Within r²SCAN + SOC + Boltzmann transport with a constant mean free path, B2 InY (after r2SCAN structural relaxation) (remark: not checked against measurements) is found to have an orbital MR (B ⊥ I, Bλ = 100 T nm, three-axis average) of 0.75 %, an orbital MR (B ⊥ I, Bλ = 1000 T nm, three-axis average) of 49 %, an orbital contribution to the longitudinal magnetoresistance at Bλ = 100 T nm, averaged over x, y and z of 0.14 % and an orbital contribution to the longitudinal magnetoresistance at Bλ = 1000 T nm, averaged over x, y and z of 4.2 %.
CHC(C)OH adsorbed on Ir(211) was studied in rev-vdW-DF2 (remark: this method missed its lab check), where its ΔE_f (vs. CH4(g), H2O(g), H2(g)) equals 2.39 eV.